SrMgZn, thin (001)-oriented layer, roughly 8 angstroms thick, using the ordered phase's crystallographic axes
functional: HSE06
density of states within about 0.2 eV of the Fermi level: 0.679 states/eV per atom